When an In atom (with a share of the trapped electrons; neighbours O at 2.12, 2.19, 2.19, 2.32 and 2.34 Å; nearest metal In at 2.87 Å; 2.07 Å from the defect) at an O vacancy holding one H (charge -1; as H on metal; the missing O was bonded to 3 In; nearest metals In at 1.8 Å, In at 2.1 Å, In at 2.7 Å, In at 3.5 Å and In at 3.6 Å) in amorphous In-Zn mixed oxide with a molar In-to-Zn ratio of 2:1 is calculated with LAK ΔSCF on r2SCAN geometries (remark: not checked against measurements; a learned potential made the glass; it may ionize in a larger cell; metals trap two of the electrons, and in HSE06 such forms are almost never as stable as charge +1; without the cell's charged background, about 0.2 eV higher per unit of positive charge), the In 3d core-level binding energy shift relative to the In average in the defect-free film is -0.78 eV.

We ran r2SCAN ΔSCF on an In atom (with a share of the trapped electrons; neighbours O at 2.20, 2.29, 2.30, 2.37 and 2.38 Å; nearest metal Ga at 2.80 Å; 2.0 Å from the defect) at an O vacancy with one H 3.3 Å away (charge -1; as H on metal; the missing O was bonded to 2 Ga and 1 Zn; the metals nearest to the vacant site are Ga at 1.6 Å, In at 2.0 Å, Ga at 2.2 Å, Zn at 3.3 Å and In at 3.7 Å) in amorphous phase of In-Ga-Zn-O with 10:1:1 cation stoichiometry (remark: not checked against measurements; a learned potential made the glass; it may ionize in a larger cell; metals trap two of the electrons, and in HSE06 such forms are almost never as stable as charge +1; includes a lasting rearrangement of the glass; without the cell's charged background, about 0.2 eV higher per unit of positive charge) and found that its In 3d core-level binding energy shift relative to the In average in the defect-free film is -0.17 eV.

We ran r2SCAN ΔSCF on a metal with a share of the trapped electrons at an O vacancy (charge 0) in underdense amorphous InGaZnO₄ of density 5.53 g/cm³ (remark: not checked against measurements; a learned potential made the glass; some sites may ionize in a larger cell; some sites include a lasting rearrangement of the glass) and found that its In 3d BE shift vs. the defect-free film's In mean (highest of 26 sites occupied by In) is 0.56 eV, its In 3d XPS BE shift variability between sites where the probed atom is In (1 SD, n = 26) is 0.33 eV and its In 3d XPS binding-energy shift from the element's average in the defect-free film (mean over the 3 sites 5-fold coordinated by O) is -0.29 eV.

We ran r2SCAN ΔSCF on an In atom (with a share of the trapped electrons; neighbours O at 2.06, 2.21, 2.22 and 2.24 Å; nearest metal In at 3.01 Å; 1.94 Å from the defect) at an O vacancy (charge 0; the missing O was bonded to 3 In; nearest metals In at 1.8 Å, In at 1.9 Å, In at 2.4 Å, Zn at 3.0 Å and In at 3.8 Å) in amorphous In-Zn mixed oxide with a molar In-to-Zn ratio of 5:1 (remark: not checked against measurements; a learned potential made the glass) and found that its In 3d core-level binding energy shift relative to the In average in the defect-free film is -0.17 eV.

When an In atom (with a share of the trapped electrons; neighbours O at 2.11, 2.12 and 2.17 Å; nearest metal In at 2.90 Å; 3.02 Å from the defect) at interstitial H (charge -1; as a hydroxyl; nearest metals Ga at 2.4 Å, In at 2.5 Å, In at 2.8 Å, In at 3.0 Å and In at 3.6 Å) in amorphous phase of In-Ga-Zn-O with 3:2:1 cation stoichiometry is calculated with LAK ΔSCF on r2SCAN geometries (remark: not checked against measurements; a learned potential made the glass; it may ionize in a larger cell; metals trap two of the electrons, and in HSE06 such forms are almost never as stable as charge +1; without the cell's charged background, about 0.2 eV higher per unit of positive charge), the In 3d core-level binding energy shift relative to the In average in the defect-free film is -0.86 eV.